{"formula": "Hf0.25Zr0.75O2 in the monoclinic P21/c phase", "case": "zero pressure, one Zr24Hf8O64 SQS", "xc": "LDA", "remark": "not checked against measurements", "⟨ε_∞⟩": 5.22}